First-principles data

Mg at the Σ5 (210)/[001] symmetric tilt GB in body-centred cubic Mo, areal solute density 1/0.89 nm⁻²
functional: DFT-PBEsol
remark: the same calculation in r2SCAN missed its lab check
impurity segregation energy from substitutional solution in bulk molybdenum, energetically most favourable site (negative if bound): -0.52 eV